DFT results

## gallium aluminum oxide (GaAl5O9) (P-3)
r2SCAN meta-GGA results
mass that the first step takes up as Ni: 35.8 %

## Al5 La5 Mo1 O18 Sr1 (P4mm)
r2SCAN meta-GGA results
mass that the first step takes up as Ni: 6.8 %